clean MgO(100), surface Mg atom (bonded to 5 O, and to N of the adsorbate; 0.2 Å above the adsorbate-free surface's top heavy atom; one of 3 alike) beside intact adsorbed Ti(NMe2)4, adsorbed at an areal density of 0.71/nm²; r²SCAN ΔSCF on r²SCAN+rVV10 geometries (remark: its lab check passed, but had no case like this; its calibration, in a metal, may not carry over); core-level Mg 2p3/2 binding energy (from the vacuum level of the adsorbate-free surface, calibrated to one measured line) 53.51 eV
α-cristobalite SiO2(101) with 4.9 single silanols per nm², Mg atom (in H2MgN; bonded to N, and to 2 O of the surface) of the adsorbed product of the step O-Mg(C5H5)* + NH3 → O-Mg(NH2)* + CpH (earlier: MgCp2 binds at O-H and loses Cp as CpH), coverage 0.61 per nm²; r²SCAN ΔSCF on r²SCAN+rVV10 geometries (remark: its lab check passed, but had no case like this; its calibration, in a metal, may not carry over; the product may have lower forms); core-level Mg 2p3/2 binding energy (from the vacuum level of the adsorbate-free surface, calibrated to one measured line) 56.35 eV